Crystal & Space group & System & Functional & Remark & Result \\
\hline
cobalt nickel silicide CoNi3Si8 & P4/mmm & - & GGA-PBE & doubtful: it includes the strain energy of another functional's geometry & ΔE_f -0.4 eV/atom \\
tin platinum sulfide Sn3PtS8 & R-3m & +1.6% biaxial strain in the (0001) plane, other dimensions held & GGA-PBE & - & strain-induced change in total energy 2.981 meV/atom; mean in-plane stress σ_∥ (positive = tensile) 1.395 GPa \\
Ti2CS2 & I4/mmm & at 8 GPa & GGA-PBE & doubtful & electronic DOS in a window of about ±0.2 eV centered on the Fermi energy 0.296 states/eV per atom \\
cesium lithium copper chloride CsLiCu2Cl6 & I-4m2 & at 1.5 GPa & r²SCAN & - & calculated band-gap energy 0.0 eV \\
molybdenum nitride MoN & P63/mmc & +1.6% biaxial strain in the (0001) plane & revPBE & - & electronic DOS in a window of about ±0.2 eV centered on the Fermi energy 0.394 states/eV per atom \\
In4SiGe3O14 & R-3m & -1% uniaxial strain along [1-100] & r²SCAN & doubtful & hole eff. mass (directional harmonic avg.) 3.989 mₑ \\
tantalum niobium phosphide TaNbP2 & Imm2 & +3% uniaxial strain along [010] & r²SCAN & - & unit cell dimension a 3.289 Å; b 3.436 Å; lattice constant c 11.34 Å; calculated density 8.703 g/cm³; mean nearest-neighbour distance 2.537 Å; smallest first-neighbour distance of phosphorus 2.526 Å \\
BaCu2As2 & I4/mmm & at 20 GPa & LDA+SOC & - & electronic DOS in a window of about ±0.2 eV centered on the Fermi energy 0.273 states/eV per atom \\
calcium magnesium zinc nitride CaMgZnN2 & P2/c & - & MACE-MPA-0 (machine-learned potential) & - & ΔE_f -0.6 eV/atom \\
D023 Al3Zr & - & - & TPSS & - & electronic DOS in a window of about ±0.2 eV centered on the Fermi energy 0.267 states/eV per atom \\
TaNaSO2 & P4/mmm & +2% biaxial strain in the (110) plane, other dimensions held & PW91 & - & calculated band-gap energy 1.2 eV \\
manganese zinc oxide MnZnO3 & R32 & -1.5% biaxial strain in the (0001) plane & r²SCAN & - & calculated E_g^dir 1.817 eV \\